DFT results

With PBEsol, we obtain for a neutral Zn-on-Pd antisite defect (ZnPd) in beta1-PdZn (32-site supercell) a mean radial shift ⟨Δr⟩ of the defect's first neighbours (negative if inward) of -0.004 Å and a maximum host-atom displacement of 0.081 Å.
Calculations on a substitutional Ga impurity at the Ge site (GaGe) (site 3 of 6) in Ge$_6$SiC (No. 156) (1-in-24 replacement) with rev-vdW-DF2 yield a density of states within about 0.4 eV of the Fermi energy of 0.116 states/eV per atom.
Calculations on the neutral As self-interstitial ($\mathrm{As_{i}}$) in GaAlNAs (No. 156) (36-site supercell, all Δμ = 0 relative to the elemental phases) with LDA (remark: doubtful: it includes the strain energy of another functional's geometry) yield an energy of formation of 0.94 eV.
Calculations on the (11-20) surface of ZrMoN$_2$ (No. 187) (6.0 Å thin film) with PBEsol yield a density of states within about 0.2 eV of the Fermi energy of 0.917 states/eV per atom.
With PBEsol, we obtain for SnHfO$_4$ (No. 65) a calculated bandgap energy of 2.29 eV.
With PBEsol, we obtain for a substitutional O impurity at the N site (ON) (next to 3 Ga and 3 Sc) in ScInGaN$_3$ (No. 156) (8.33% O doping) a unit-cell parameter a of 3.160 Å, a c lattice constant of 7.709 Å, a mean dopant–neighbour distance over the 6 closest atoms of 2.257 Å and a volume change per atom of 0.715 %.
Calculations on a neutral Se vacancy defect (VSe) (site 3 of 3) in enargite-type copper selenophosphate (32-site supercell) with r2SCAN yield a mean radial shift ⟨Δr⟩ of the defect's first neighbours (negative if inward) of 0.392 Å and a maximum host-atom displacement of 0.680 Å.
With WC, we obtain for a (110)-cut slab of lanthanum monoselenide (roughly 8 Å in thickness, outermost La sites occupied by Pb) a density of states within about 0.2 eV of the Fermi energy of 0.542 states/eV per atom.